Computed values

| crystal | symmetry | system | method | remark | computed energy gap [eV] | observed |
|---|---|---|---|---|---|---|
| Ni₃Pt₂ | I4/mmm | - | PBEsol+DMFT | - | 0.00 | - |
| In₅PAs₄ | Imm2 | +1.5% biaxial strain in the (100) plane | PBEsol0 | doubtful: the k-mesh, or the interpolation on it, may be too coarse | 0.83 | - |
| Ta2N | P-31m | -1.2% uniaxial strain along [1-100] | HSE12 | - | 0.00 | unstrained Ta2N (hexagonal, P63/mmc): band gap 0 eV (metallic, no gap) |
| InGaAl4Sb4P2 | Cm | - | DFT-HSE06 | - | 0.80 | - |